DFT results

1. hydrogen at the Σ13 (314̄0)[0001] symmetric tilt boundary of hexagonal close-packed Ru, area per solute atom of 0.83 nm²: DFT-r2SCAN (remark: only its sign was checked against measurements; the host has moments that may be an artifact) Rice-Wang change in work of separation per solute atom, solute at its most stable site on either fracture surface (negative if embrittling) -0.74 eV, solute-induced change in work of separation, with the solute at its most stable site on either fracture surface -0.14 J/m^2
2. bare Cu(111), (diisopropylamino)silane adsorbed, 0.88 nm² cell: rev-vdW-DF2//r2SCAN+rVV10 (remark: this method missed its lab check on desorption) non-dissociative adsorption energy (negative if bound) -0.74 eV
3. [RuO(O₂)(OH)₃]⁻(aq), trigonal bipyramidal, triplet, ligand bound by 1 O; ligand, in any protonation state: peroxide: ωB97M-V/SMD//B3LYP-D4 with 12 explicit outer waters (remark: a ligand is largely a radical, so the oxidation state is only formal) net IAO charge on the outer-sphere waters -0.22 e
4. YPtAl (Pnma, #62), r2SCAN-optimized geometry with lattice parameters b < a < c: LAK ballistic conductance per unit area across the (111) plane 0.416 ×10¹⁵ S/m²
5. cleavage of the CuCl–C₂H₄ bond in gas-phase CuCl(C₂H₄): r2SCAN-D4//ωB97X-D3(BJ) (remark: not checked against measurements) BDE at 0 K 2.04 eV
6. amorphous In-Ga-Zn-O (In:Ga:Zn = 3:1:1), Zn atom (bonded to 5 O; 2.81 Å from the defect) at interstitial H (charge +1; as a hydroxyl; nearest metals In at 2.4 Å, In at 2.8 Å, Zn at 2.8 Å, In at 2.8 Å and In at 2.9 Å): LAK on r2SCAN geometries (remark: such values missed their lab check; a learned potential made the glass) ⁶⁷Zn quadrupole coupling C_Q (eQV_zz/h) 26.0 MHz
7. SiCl₂F₂* -> SiClF₂* + Cl* on PtSi(011) with Si termination, in the b < a < c setting: r2SCAN+rVV10//rev-vdW-DF2 (remark: the same calculation in rev-vdW-DF2 missed its lab check) intrinsic activation energy of the surface step, from the adsorbed reactant 0.48 eV, transition-state energy referenced to the vapour-phase reactant 0.11 eV
8. amorphous HfO2 with 6.7 OH per nm², O atom (bonded to C and Hf; accepting an H bond from O) of intact adsorbed Hf(OMe)4, coverage 0.84 per nm²: HSE06 ΔSCF on r2SCAN+rVV10 geometries (remark: its lab check passed, but had no case like this; one small patch, and a learned potential made the glass) O 1s core-level binding energy (CLBE, from the surface's pre-adsorption vacuum level, aligned to one measured peak) 535.90 eV, O 1s chemical shift referenced to the substrate's own O 1s line 1.55 eV